{"compound": "O vacancy adjacent to the Si(001)/SiO₂ interface in model 2", "system": "0.8 Å on the Si side of interface 1, site bonded to 2 Si atoms", "method": "TASK", "remark": "one site in one model; shallow levels aren't counted", "stable defect charge state q from VBM to CBM of Si [e]": 0.00}